According to rev-vdW-DF2, the reaction NH* + O* → OH* + N* on Si/Ti-terminated Ti5Si3(0001) (remark: not checked against measurements; the program warned about an electronic state; an adsorbed atom has sunk below the surface) has a ΔE of reaction with adsorbates at infinite separation of -0.34 eV. At the optB88-vdW//rev-vdW-DF2 level, the reaction tmeda* → CH3N(CH2)CH2CH2N(CH3)CH3* + H* on Al-terminated NiAl(100) (tmeda: tetramethylethylenediamine) (remark: not checked against measurements) shows a ΔE of reaction with adsorbates at infinite separation of -0.74 eV. At the r²SCAN+rVV10//rev-vdW-DF2 level, the reaction Rh(acac)(cod)* → Rh(acac)* + cod* on Rh(100) (acac: acetylacetonate, cod: 1,5-cyclooctadiene) (remark: this method puts whole depositions too far uphill) shows a ΔE of reaction with adsorbates at infinite separation of -0.04 eV. At the rev-vdW-DF2 level, the reaction Mo(NH3)(PF3)2* → Mo(PF3)2* + NH3* on Mo/N-terminated β-Mo2N(001) (remark: this method puts whole depositions too far uphill; the program warned about an electronic state) shows a ΔE of reaction with adsorbates at infinite separation of -0.20 eV. According to RPBE//r²SCAN+rVV10, the reaction In-O-H* + TiCl4 → In-O-TiCl3* + HCl (next cycle's ligand exchange; following O-H* + InMe3 → O-InMe2* + CH4 and then O-InMe2* + H2O → O-InMe(OH)* + CH4 and then O-InMe(OH)* + H2O → O-In(OH)2* + CH4; the grafted In is bonded to one O and one OH of the surface) on hydroxylated α-cristobalite SiO2(101) (single silanols, 4.9 OH/nm²) (1.63 nm² cell) (remark: not checked against measurements; other bonds change too; the starting surface has a lower form) has a net energy change from isolated reactants to isolated products of -0.19 eV, an energy change on going from infinitely separated reactants to surface-bound products, before any desorb of -0.14 eV and a ΔE for desorption of the volatile product of -0.05 eV. According to optB88-vdW//rev-vdW-DF2, the reaction SiH2I2* → SiHI2* + H* on Mo/Si-terminated tetragonal MoSi2(110) (remark: not checked against measurements) has a ΔE of reaction with adsorbates at infinite separation of -0.05 eV. At the RPBE//rev-vdW-DF2 level, the reaction Cu(cyclo[CCHCHCHCH])(P(CH3)3)* → Cu(P(CH3)3)* + cyclo[CCHCHCHCH]* on Al/Cu-terminated θ-CuAl2(101) (remark: this method puts whole depositions too far uphill) shows a ΔE of reaction with adsorbates at infinite separation of -0.37 eV. At the rev-vdW-DF2 level, conversion of the ring species cyclo[C(CH2CH3)CH2CH2CH2CH2]* to cyclo[C(CH2CH3)CH2CH2CH2CH]* with release of H* onto Ir(100) (remark: not checked against measurements) shows a ΔE of reaction with adsorbates at infinite separation of -0.77 eV. According to rev-vdW-DF2, loss of one F atom from adsorbed PF3 to the surface, forming PF2* and F*, on Al-terminated Ni2Al3(10-11) (remark: not checked against measurements; an adsorbate has partly split) has a ΔE of reaction with adsorbates at infinite separation of -0.77 eV. At the rev-vdW-DF2 level, CoI* → Co* + I* on CoSi2(110) (Co/Si termination) (remark: this method puts whole depositions too far uphill) shows a ΔE of reaction with adsorbates at infinite separation of -0.20 eV. According to HSE06-D3(BJ)//r²SCAN+rVV10, the ligand transfer O* + MoF6 → O-MoF5* + F*, which hands F to a top Al atom (originally bonded to 3 O) on a-Al2O3 surface, no adsorbates (1.11 nm² cell) (remark: not checked against measurements; a halogen has also taken the site of a surface O; one patch of a glass that a learned potential made) has a best-site reaction energy, ΔEr, with the separated reactants as the zero of energy of -2.78 eV. According to RPBE//r²SCAN+rVV10, the reaction PH3(g) → PH2* + H* (dissociative adsorption; PH2 goes to the Ga adatom and H to the N rest atom) at an adatom and the nearest rest atom (bare Ga and bare N) on clean GaN(000-1)-2×2 with Ga adatoms (1.05 nm² cell) (remark: not checked against measurements) has a reaction energy with the separated reactants as the zero of energy, to the product of -2.79 eV. At the RPBE//rev-vdW-DF2 level, the reaction Mo((CH3)3CN)2(N(CH3)2)2* → Mo((CH3)3CN)2(N(CH3)2)* + N(CH3)2* on Si-terminated Mo5Si3(110) (remark: this method puts whole depositions too far uphill) shows a ΔE of reaction with adsorbates at infinite separation of -0.44 eV. According to HSE06-D3(BJ)//r²SCAN+rVV10, the etch step (*O)2Si(OH)2 + H2O(g) → (*O)Si(OH)3 + *OH (H2O breaking the Si-O back bond; once the site has reacted with 1 H2O) on amorphous Si2N2O surface with 1.7 NH2/nm², 3.4 OH/nm² and 3.4 NH/nm² (at the Si that starts bonded to O at 1.60, O at 1.63, O at 1.63 and O at 1.63 Å, whose 1.60 Å bond breaks, 1.18 nm² cell) (remark: not checked against measurements; its edge-sharing tetrahedra may be unusually reactive; one patch of a glass that a learned potential made; one site of one small amorphous model; the surface is metastable, as it has a lower form) has a product energy minus the sum of the isolated reactant energies of -0.65 eV. At the rev-vdW-DF2//r²SCAN+rVV10 level, the reaction In(CH3)3(g) + NH2* → NH(In(CH3)2)* + CH4(g) (exchange with a surface group; the two bonds swap partners) at a surface Al atom on H/AlN(0001), with the reaction site excluded from the H coverage (H on three top atoms in four, a neighbouring Al bears H, 1.00 nm² cell) (remark: not checked against measurements; other bonds change too; the surface rearranged as it relaxed) shows an E(separated products) − E(separated reactants) of -2.00 eV, a reaction energy excluding product desorption (separated reactants to adsorbed products) of -2.15 eV and an energy cost of desorbing the gaseous product from the surface of 0.15 eV. According to r²SCAN+rVV10//rev-vdW-DF2, the reaction BH3* → BH2* + H* on Ru(0001) precovered with 11.8 O per nm² (1.02 nm² cell) (remark: not checked against measurements) has a ΔE of reaction with adsorbates at infinite separation of -0.05 eV. At the r²SCAN+rVV10 level, the ligand transfer F* + SiH4 → H* + SiH3F, which hands H to a top Li atom (originally bonded to 5 F) on LiF surface with (100) orientation (1.18 nm² cell) (remark: not checked against measurements; the product has a lower form) shows an energy of reaction between the separated reactants and the separated products of 3.50 eV. According to optB88-vdW//rev-vdW-DF2, the reaction TiCp2* + H* → Ti(Cp)* + CpH* on Si/Ti-terminated C54-TiSi2(131) (axes a < b < c) (remark: this method puts whole depositions too far uphill; an adsorbate's ring lies on the surface, and has nearly left its metal) has a ΔE of reaction with adsorbates at infinite separation of 0.68 eV. At the r²SCAN+rVV10 level, the reaction Sr-O + HCl → Sr-Cl + H-O of one molecule with one Sr-O bond in SrTiO3 (amorphous) (mean over 3 typical bonds) (remark: this method missed its lab check on reaction energies; a learned potential made the glass; the search is unsure in glasses with a metal; at some sites the attacked bond doesn't fully break; at some sites it includes a lasting rearrangement of the glass) shows a ΔE_rxn (vs. free molecule + empty glass, negative = favourable) of -0.41 eV. At the rev-vdW-DF2 level, CH2OH(a) → HCHO(a) + H(a) on RuAl(110)-Al/Ru (remark: not checked against measurements) shows a ΔE of reaction with adsorbates at infinite separation of -0.93 eV. According to optB88-vdW//rev-vdW-DF2, cyclo[CH(SiH3)CHCHCHCH](ads) → cyclo[CH(SiH2)CHCHCHCH](ads) + H(ads) on Si-terminated ZrSi2(021), axes ordered c < a < b (remark: not checked against measurements) has a ΔE of reaction with adsorbates at infinite separation of -0.66 eV. According to RPBE//r²SCAN+rVV10, the reaction GaCl2* → GaCl* + Cl* (decomposition of an adsorbed fragment; the group's Cl moves to a surface Ge atom that is two bonds from its site, and its Ga atom bonds to a surface Ge atom that is two bonds from its site) at the two atoms of one dimer (Ge-GaCl2 and Ge-Cl) on Ge(001)-(2×1), bare except at the reaction site (2.56 nm² cell) (remark: not checked against measurements) has a ΔEr to the product at the lowest-energy site found of -0.17 eV. At the RPBE//rev-vdW-DF2 level, the reaction Zr(MeCp)(CH3)* → Zr(MeCp)* + CH3* on Al-terminated D023-ZrAl3(110) (remark: this method puts whole depositions too far uphill) shows a ΔE of reaction with adsorbates at infinite separation of -0.32 eV. At the RPBE//rev-vdW-DF2 level, the reaction HfCpCl* → Hf(Cp)* + Cl* on Hf/N-terminated HfN(100) (remark: this method puts whole depositions too far uphill) shows a ΔE of reaction with adsorbates at infinite separation of 0.20 eV. According to ωB97M-V//r²SCAN+rVV10, the reaction H2S(g) → SH* + H* (dissociative adsorption) at two atoms of one trimer (bare As and bare As) on clean GaAs (111)B substrate with the (2×2) surface structure (1.66 nm² cell) (remark: not checked against measurements; other bonds change too) has a reaction energy with the separated reactants as the zero of energy, to the product of 1.38 eV. According to r²SCAN+rVV10//rev-vdW-DF2, the reaction Ni(CH2CHCH)* → Ni* + CH2CHCH* on Ni-terminated δ-Ni2Si(100) (axes b < a < c) precovered with 8.6 SiCl per nm² (1.05 nm² cell) (remark: this method puts whole depositions too far uphill; the layer rearranges into a higher form than its reference, and a lower one may exist; the layer rearranges into a lower form than its reference; the surface itself rearranges; the layer has a lower arrangement that the search missed) has a ΔE of reaction with adsorbates at infinite separation of 1.34 eV. At the RPBE//rev-vdW-DF2 level, the cleavage of adsorbed SiH3CH3 to adsorbed SiH2CH3 plus adsorbed H on Ru/Si-terminated CsCl-type RuSi(110) precovered to 3.1 PF3 per nm² (0.97 nm² cell) (remark: not checked against measurements; it may split as it lands) shows a ΔE of reaction with adsorbates at infinite separation of -0.09 eV. At the optB88-vdW//rev-vdW-DF2 level, CH3NH* → CH3N* + H* on the Sc/Si-terminated ScSi(010) surface (lattice constants c < a < b) (remark: not checked against measurements) shows a ΔE of reaction with adsorbates at infinite separation of 0.40 eV. At the r²SCAN+rVV10 level, the reaction Zn-O + H2 → Zn-H + H-O of one molecule with one Zn-O bond in InGaZnO4 (amorphous) (at one 1.99 Å bond picked as typical, with the attacked Zn bonded to 4 O, and the leaving O to 3 Zn and 1 In at angles of 107°, 108° and 126° to the bond) (remark: this method missed its lab check on reaction energies; a learned potential made the glass; other bonds change too; the search is unsure in glasses with a metal; reducing the cations instead may be far more favourable) shows a ΔE_rxn (vs. free molecule + empty glass, negative = favourable) of 1.26 eV. At the RPBE//r²SCAN+rVV10 level, the ligand transfer F* + In(CH3)3 → CH3* + InF(CH3)2, which hands CH3 to a top Sc atom (originally bonded to 5 F) on ScF3(100) at its fivefold site (1.62 nm² cell) (remark: not checked against measurements; the product has a lower form) shows an energy of reaction between the separated reactants and the separated products of 1.92 eV. At the r²SCAN+rVV10//rev-vdW-DF2 level, the dissociation of adsorbed SiH2Cl2 into adsorbed SiH2Cl and Cl on CH2CHCH2-precovered Ni/Si-terminated NiSi(111) (1.7 CH2CHCH2/nm²) (1.16 nm² cell) (remark: not checked against measurements) shows a ΔE of reaction with adsorbates at infinite separation of -1.58 eV. At the r²SCAN+rVV10 level, the reaction Cl* + H* → HCl(g) (recombinative desorption) at two bonded surface atoms (In-Cl and As-H) on InAs (110) surface, otherwise clean (1.57 nm² cell) (remark: not checked against measurements) shows a reaction energy to the separated products of 1.22 eV, a reaction energy ΔE before by-product desorption, products adsorbed of 0.88 eV and an energy cost of desorbing the gaseous product from the surface of 0.33 eV.